Task: estimate the r²SCAN+rVV10 shifted to the HSE06 gap result for Ag14Mg2Te9 (space group P-1).
Answer: refractive index (589 nm, 36° from c) 3.46, refractive index at 589 nm in a direction 22° from the a axis 3.70 and refractive index (589 nm, 55° from c) 4.13

Q: What does r²SCAN shifted to the HSE06 gap give for Rb2GeTe3O12 (space group R-3m)?
A: The real part of the refractive index at 589 nm with the electric field perpendicular to c is 1.87 and the real part of the refractive index for E ∥ c at 589 nm is 1.91.

Task: estimate the r²SCAN shifted to the HSE06 gap result for YCN2F (space group Cmcm).
Answer: refractive index for 589 nm light polarised parallel to the a-axis 1.81, refractive index along the b axis at 589 nm 2.33 and real part of the refractive index for E ∥ c at 589 nm 1.89

Q: What does r²SCAN shifted to the HSE06 gap give for ZrAsO4 (space group Cm)?
A: The refractive index along the b axis at 589 nm is 1.85, the refractive index approximately perpendicular to (001) at a wavelength of 589 nm is 1.88 and the refractive index at 589 nm in a direction 3° from the a axis is 2.01.